DFT results

GeO8SiSn2 (Cmmm, orthorhombic) by DFT (PBEsol) -> average nearest-neighbor distance around Si (CN = 6) 1.827 Å